## Ga$_{2}$O$_{3}$ (amorphous), O atom (neighbours Ga at 1.85 Å (which has 4 O), Ga at 1.98 Å (5 O), Ga at 2.02 Å (4 O); 2.79 Å from the defect) at an O vacancy holding one H (charge 0; as H on metal; the missing O was bonded to 3 Ga; nearest metals Ga at 1.8 Å, Ga at 2.0 Å, Ga at 2.1 Å, Ga at 3.2 Å and Ga at 3.4 Å)
HSE06 on r2SCAN geometries results
remark: a learned potential made the glass; this form is never the stable one in HSE06
s-projected atomic spin population (PAW sphere): 0.012 electrons
p-orbital spin population in the atom's PAW sphere: 0.134 electrons

## gas-phase dissociation AlMe2(NEt2)⁻ → AlMe(NEt2)⁻ + CH3
ωB97M-V//ωB97X-D3(BJ) results
remark: not checked against measurements; the ion is at best metastable
E$_{diss}$ at 0 K: 2.27 eV

## an isolated pair of neutral Sc and Kr atoms, lowest electronic state found, relative to the separate atoms
scalar-relativistic Hartree-Fock results
remark: not checked against measurements
interaction energy ΔE$_{int}$ at 3.25 Å: 0.356 eV
interaction energy ΔE$_{int}$ at 3.5 Å: 0.240 eV

## Ti2N [P42/mnm], Ta migration by the vacancy mechanism, on Ti's site, paired with a vacancy of Ti
PBEsol on r2SCAN geometries results
remark: the same calculation in r2SCAN missed its lab check
diffusion activation energy at constant vacancy concentration: 2.90 eV

## indium gallium oxide (amorphous, 3 In per 1 Ga), O atom (of a hydroxyl; neighbours In at 2.14 Å (which has 6 O), In at 2.31 Å (6 O); H at 0.968 Å; 0.97 Å from the defect) at interstitial H (charge -1; as a hydroxyl; nearest metals In at 2.6 Å, Ga at 2.8 Å, Ga at 2.8 Å, In at 2.9 Å and Ga at 3.0 Å)
r²SCAN results
remark: not checked against measurements; a learned potential made the glass; it may ionize in a larger cell; metals trap two of the electrons, and in HSE06 such forms are almost never as stable as charge +1; without the cell's charged background, about 0.2 eV higher per unit of positive charge; with the core hole its sign may differ
ΔE$_{B}$(O 1s, initial state) with respect to the pristine-film O average: 0.57 eV
O 1s BE shift (initial state only, same atom, defective minus pristine): 0.17 eV

## the gas-phase reaction [Bi(OMe)3]2 → 2 Bi(OMe)3
r2SCAN-D4//PBE0-D3(BJ) results
remark: not checked against measurements
enthalpy change of dissociation at 298 K: 81.9 kJ/mol

## vacancy-compensated Be-doped Pca2₁ HfO$_{2}$, Be on 3.12% of cation sites and vacancies on 1.56% of O sites, fully relaxed (zero stress), one Hf$_{31}$BeO$_{63}$ SQS realization, single ferroelectric domain, Voigt axes 1 ∥ long lattice vector and 3 ∥ P counted from fluorite
r²SCAN results
remark: not checked against measurements
piezoelectric strain constant d$_{33}$: -2.6 pm/V
piezoelectric strain constant d$_{31}$: -3.8 pm/V
piezoelectric strain constant d$_{32}$: -1.8 pm/V
piezoelectric strain constant d$_{15}$: -3.0 pm/V
piezoelectric strain constant d$_{24}$: 5.8 pm/V
d$_{33}$,f of a substrate-clamped film along the c axis: -4.14 pm/V

## bare Rh(111) slab, S atom (in OS; bonded to O, and to 3 Rh of the surface) of reacted SOCl2 (split into OS (on Rh) and 2 × Cl (on Rh)), adsorption density 1.01 nm⁻²
RPBE ΔSCF on r2SCAN+rVV10 geometries results
remark: not checked against measurements; other products may be lower
S 2p3/2 core-electron binding energy shift (ΔCEBE) relative to S attached to O and 2 Cl in an isolated SOCl$_{2}$ molecule, after adding the adsorbate-free slab's work function: -5.19 eV

## methylated amorphous SiO$_{2}$ with 2.8 Si-CH$_{3}$/nm² and 1.4 OH/nm² (model of SiOCH), inhibitor layer of (dimethylamino)trimethylsilane (bound by SiMe3(NMe2) + H* → SiC3H9* + C2H7N), surface cell area 1.45 nm²
ωB97M-V//r2SCAN+rVV10 results
remark: r2SCAN+rVV10 missed its lab check on layers' densities and losses; another form might fill its gaps; one patch of a glass that a learned potential made; the slab may have a lower form
reaction energy per additional molecule on increasing the coverage from 0 to 0.7 nm⁻²: -1.03 eV
reaction energy per additional molecule on increasing the coverage from 0.7 to 1.4 nm⁻²: 0.15 eV

## hydroxylated wz-ZnO(0001) (5.6 μ-OH nm⁻²), S atom (in SH; bonded to H, and to Zn of the surface; accepting an H bond from O) of reacted H2S (split into SH (on Zn) and H (on O)), adsorption density 0.92 nm⁻²
HSE06 ΔSCF on r2SCAN+rVV10 geometries results
remark: its lab check passed, but had no case like this; the slab has an unscreened polarization field; the slab's own field lowers the top's lines by roughly 0.2 eV against the substrate's; other products may be lower
sulfur 2p3/2 ionisation energy referred to the adsorbate-free surface's vacuum level after calibration against a single measured line: 165.30 eV

## perovskite SrTiO3 with 1 Hf for Ti in 4 formula units, (111) film at +2% biaxial strain, space group P1, pseudocubic axes a ≤ b ≤ c, single domain at 0 K and fixed strain
PBEsol results
remark: the same calculation in r2SCAN+rVV10 missed its lab check; for one orientation of the dopants; the cell is polar, so this may be a frozen ferroelectric's response; r2SCAN+rVV10 missed a lab check of how strain shifts anatase's soft mode; omits the quantum motion that keeps real SrTiO3 non-polar
P$_{ind}$ normal to the film (E = 1 MV/cm, softer sense): 7.13 μC/cm2
capacitive energy density at 1 MV/cm (E ⊥ film plane, softer bias direction): 3.65 J/cm³

## In at the Σ13 symmetric tilt grain boundary of fcc Cu with boundary plane (320) and tilt axis [001], one segregated atom for every 0.69 nm² of boundary
r²SCAN results
remark: not checked against measurements
energy change on moving the solute from a substitutional site in bulk Cu to its most stable site on either fracture surface: -1.34 eV

## cubic W [Im-3m], [111] compression with full transverse and shear relaxation
r²SCAN results
true compressive stress at 12% compression: 87.3 GPa
true compressive stress at 14% compression: 112.0 GPa
true compressive stress at 16% compression: 140.0 GPa

## Al(110) slab, initially bare, with H surface coverage of 4.4 atoms per square nanometre, 0.90 nm² supercell
r2SCAN+rVV10 results
remark: a rebuilt layer, which a real surface needn't reach; this method missed its lab check on level shifts
electronic work function: 4.58 eV
modification-induced work function change, ΔΦ: 0.40 eV

## alpha-Al2O3 [R-3c], vacancy of Al, charge -1, spin 1, about C1 symmetry
r2SCAN on HSE06 geometries results
summed spin population Σρ(Al): -0.03 electrons
summed spin population Σρ(O): 2.03 electrons

## amorphous SiOCN containing 11 atomic percent hydrogen (modeled as Si$_{40}$O$_{40}$N$_{18}$C$_{10}$H$_{14}$), reaction Si-N + NH3 → Si-NH2 + H-N of one molecule with one Si-N bond, one site chosen for a low-lying TS, bond length 1.8 Å, attacked Si neighbors: 1 O + 2 N + 1 C, leaving N neighbors: 3 Si, angles to the bond: 111°, 131°
PBE0-D3(BJ) on r2SCAN+rVV10 geometries results
remark: barely checked against measurements; the glass is a bond-switching model; probably about 0.2 eV too low, to judge by coupled cluster on molecules
E$_{TS}$ (vs. free gas + empty glass): 0.31 eV

## aqueous cleavage of the Al-O bond of Al(OH)2(H2O)-OSi(OH)3 (a cluster model of a silicate of Al) by oxalic acid, 3 additional explicit water molecules, 1 M etchant, pathway in which the metal first binds the incoming group
r2SCAN-D4/SMD//B3LYP-D4 results
remark: this method missed its lab check; includes the metal's uptake of water; the metal may hold too few waters; forms with a further bridge, which can be much lower, were left out
G$_{rel}$ of intermediate 3 (bond intact, new non-H2O ligand on metal, zero at separated reactants, 25 °C): -63.6 kJ/mol
ΔG(TS4) vs. separated reactants (Al–O cleavage, 25 °C): -41.3 kJ/mol
G(product complex) − G(separated reactants) at 25 °C: -54.7 kJ/mol

## substitutional Hf on the W site next to S vacancy in freestanding 2H-WS$_{2}$ monolayer
HSE06 results
remark: such values missed their lab check
(0/1−) thermodynamic transition level above the valence band edge: 0.84 eV
(0/1−) thermodynamic transition level below the conduction band edge: 1.52 eV
CTL (0/-1) w.r.t. vacuum: -5.27 eV
(1−/2−) thermodynamic transition level above the valence band edge: 1.83 eV
(1−/2−) thermodynamic transition level below the conduction band edge: 0.53 eV
CTL (-1/-2) w.r.t. vacuum: -4.29 eV

## CH4 adsorbed on Co/Si-terminated CoSi(100)
r2SCAN+rVV10//rev-vdW-DF2 results
remark: the same calculation in rev-vdW-DF2 missed its lab check on binding energies; the slab's lower magnetic state isn't used
harmonic ΔG$_{ads}$ at 200 °C, 10 Pa: 0.60 eV
harmonic ΔG$_{ads}$ at 300 °C, 10 Pa: 0.78 eV
harmonic ΔG$_{ads}$ at 400 °C, 10 Pa: 0.95 eV

## orthorhombic BaIrIn$_{2}$ [Cmcm], crystal structure from r2SCAN, cell edges a, c, b in order of increasing length
r2SCAN + Boltzmann transport with a constant mean free path results
remark: not checked against measurements
transverse ordinary magnetoresistance Δρ/ρ$_{0}$ (three-axis mean, B × mean free path = 100 T·nm): 2.8 %
transverse ordinary magnetoresistance Δρ/ρ$_{0}$ (three-axis mean, B × mean free path = 1000 T·nm): 62 %
orbital Δρ$_{∥}$/ρ$_{0}$ averaged over three axes at Bℓ = 100 T·nm: 1.1 %
orbital Δρ$_{∥}$/ρ$_{0}$ averaged over three axes at Bℓ = 1000 T·nm: 18 %

## pristine NiAl (110) facet, Si atom (in C2H6ClSi; bonded to 2 C and Cl, and to Ni of the surface) of reacted SiMe2Cl2 (split into C2H6ClSi (on Al and Ni) and Cl (on Al and Ni)), adsorption density 1.08 nm⁻²
r2SCAN ΔSCF on r2SCAN+rVV10 geometries results
remark: not checked against measurements; other products may be lower
core-level Si 2p3/2 binding-energy shift (relative to Si bonded to 2 C and 2 Cl in gaseous SiMe2Cl2, after adding the adsorbate-free surface's work function): -2.94 eV
initial-state part of the Si 2p3/2 shift (relative to Si bonded to 2 C and 2 Cl in gaseous SiMe2Cl2, after adding the adsorbate-free surface's work function): -0.22 eV
final-state (screening) part of the Si 2p3/2 shift (relative to Si bonded to 2 C and 2 Cl in gaseous SiMe2Cl2, after adding the adsorbate-free surface's work function): -2.72 eV

## Pt [Fm-3m], slip by 1/6[11-2] on (111), beside an intrinsic fault, as in twinning
PBEsol on r2SCAN geometries results
remark: not checked against measurements
unstable SFE with respect to the perfect crystal, out-of-plane relaxation only: 438 mJ/m²
generalized stacking fault energy (GSFE) at the end of the slip path, referenced to the perfect crystal, relaxed only normal to the fault plane: 324 mJ/m²

## aminated monoclinic HfO$_{2}$(001) surface with 3.8 NH$_{2}$ and 3.8 OH groups per nm² (all in bridging sites), reaction NH2* + BuSH → SBu* + NH3 (BuSH = butanethiol), surface cell area 1.06 nm²
rev-vdW-DF2//r2SCAN+rVV10 results
remark: not checked against measurements; the slab has a lower form
reaction energy with the products still adsorbed, referenced to the separated reactants: -0.48 eV
overall reaction energy, separated reactants to separated products: -0.01 eV
overall reaction energy, separated reactants to separated products (annealed surface): -0.19 eV
byproduct desorption energy, E$_{des}$: 0.47 eV

## cubic NiSi$_{2}$ [Fm-3m], N atoms randomly occupying interstitial sites, N$_{defects}$/N$_{sites}$ = 2.9/100
PBEsol results
RMS atomic displacement from lattice sites: 0.16 Å
largest principal strain against the perfect crystal at equal volume (in any cell, uncertain by up to 2 points): 1.2 %
mean coordination number (CN) of an interstitial with Si atoms: 2.1
mean coordination number (CN) of an interstitial with Ni atoms: 1